DFT results

HCl (#221), 1.5 GPa by rSCAN (remark: doubtful: it includes the strain energy of another functional's geometry) -> enthalpy relative to the Pnma phase 1851 meV/atom
AgInTe2 (I-42d), -0.5% biaxial strain in the (100) plane by HSE06 hybrid DFT -> calculated direct gap Eg,dir 0.989 eV, E_strained − E_unstrained 0.220 meV/atom, average in-plane normal stress (+ tensile, − compressive) -0.216 GPa; vs observed: unstrained AgInTe2 (I-42d): smallest direct gap = 1.12 eV (300 K, absorption)
C20H13Br2As (#2) by HSE06+D3 -> ρ_calc 1.863 g/cm^3, average nearest-neighbor distance 1.208 Å, cell parameter a 9.526 Å, b-axis length 10.10 Å, c lattice constant 10.68 Å, As-site bond length averaged over the 3 nearest neighbours 1.952 Å
CdP2 (Pna21), +2% biaxial strain in the (100) plane, other dimensions held by PET-MAD-S 1.6 (machine-learned potential) -> E_strained − E_unstrained 7.334 meV/atom, average in-plane normal stress (+ tensile, − compressive) 2.392 GPa
ordered Ba0.5Sr0.5Nb2O6 (#10), (100) in-plane biaxial strain of -2.4% by r2SCAN meta-GGA -> calculated band gap 3.36 eV; vs observed: unstrained Ba0.5Sr0.5Nb2O6 (alloy, P4bm): band gap = 3.4 eV (indirect, with tail to 2.6 eV, photoelectrolysis quantum efficiency)
hR24-WB3 (R-3m) by HSE06 hybrid DFT -> density of states within about 0.2 eV of the Fermi energy 0.083 states/eV per atom
Ga3NAs2 (#119) by PET-OMAD-S (machine-learned potential) -> average volume per atom 18.3 A^3/atom
Mg2Y3 (P4/mmm), at 1.5 GPa by revTPSS -> density of states within about 0.2 eV of the Fermi energy 1.308 states/eV per atom
TiAgB (#164) by DFT (PBEsol) -> density of states within about 0.2 eV of the Fermi energy 0.529 states/eV per atom
Lu4Sc2RhO12 (#1) by r2SCAN meta-GGA -> ρ_calc 7.767 g/cm^3, average nearest-neighbor distance 2.033 Å, cell parameter a 6.177 Å, b-axis length 6.228 Å, c lattice constant 6.274 Å, Rh-site bond length averaged over the 6 nearest neighbours 1.940 Å
Pd5Cu (#187) by BLYP -> density of states within about 0.2 eV of the Fermi energy 1.673 states/eV per atom
ReWS4 (#160) by rev-vdW-DF2 -> average volume per atom 17.8 A^3/atom